Calculated properties

At the optB88-vdW level, Ge_{Ga} in orthorhombic barium gallate (BaGa₂O₄) [#40] (1 out of 12) (remark: doubtful: it includes the strain energy of another functional's geometry) shows a substitution energy E_sub of 1.8 eV.
At the PBEsol level, Ti_{Zr} in cubic intermetallic ZrRuRhGa [#216] (1 out of 8) shows a substitution energy E_sub of -0.1 eV.